Simulation summary

r2SCAN+rVV10 run on HCHO adsorbed on Si(111), with one H on each top Si atom, coverage 0.87 per nm², intact finished: shortest nonbonded C···H distance between adsorbate C and surface H = 2.58 angstrom, largest change in carbon-oxygen bond length on adsorption = 0.002 angstrom, largest change in carbon-hydrogen bond length on adsorption = 0.001 angstrom
r2SCAN+rVV10 run on benzene adsorbed on amorphous SiO2 with 4.1 OH per nm², undissociated, 0.69 molecules/nm² (remark: one small patch, and a learned potential made the glass; the surface is metastable, as it has a lower form) finished: shortest nonbonded C···H distance between adsorbate C and surface H = 2.35 angstrom